{"compound": "Sc2SeTe2", "space_group": "R-3m", "method": "LDA", "formation energy per atom [eV atom⁻¹]": -1.41}